DFT results

When HfMoCN in P3m1 is calculated with DFT-PBE, the density of states within about 0.4 eV of the Fermi level is 0.372 states/eV per atom. When In₄P₃N in P4̄3m is calculated with DFT-PBE (remark: doubtful), the density of states within about 0.4 eV of the Fermi level is 0.057 states/eV per atom.